- SiHMe3 adsorbed on GaN(0001), with OH on three in four of the top Ga atoms and H2O on the rest, associative (non-dissociative) adsorption at 0.95 nm⁻²: RPBE-D3//r2SCAN+rVV10 (remark: not checked against measurements; the slab has an unscreened polarization field; the surface is metastable, as it has a lower form) adsorption energy (negative if bound) -0.35 eV
- elementary step RhCl(CO)2* → RhCl(CO)* + CO* on Rh(211) in the presence of 7.5 preadsorbed CO per nm², slab area 1.07 × 10⁻¹⁴ cm² per cell: harmonic transition-state theory on r2SCAN+rVV10//rev-vdW-DF2 (remark: the same calculation in rev-vdW-DF2 missed its lab check on clean surfaces' barriers; the saddle has no imaginary mode on a rigid slab; the saddle is mainly another motion than the bond's breaking; the slab's lower magnetic state isn't used; may be too fast, as any rise to the separated fragments isn't counted) log10 of the forward rate constant in s⁻¹ (200 °C) 11.6, log10 of the forward rate constant in s⁻¹ (300 °C) 11.7, log10 of the forward rate constant in s⁻¹ (400 °C) 11.8